First-principles data

crystal & symmetry & method & remark & Ba2LuAsO6–Sr2LuAsO6 mixing energy (Fm-3m endmembers as reference) [meV/atom] \\
\hline
BaSrLuAsO6 & F-43m & GGA-PBEsol & doubtful: the cell and its end members may not have kept one structure & 4.236 \\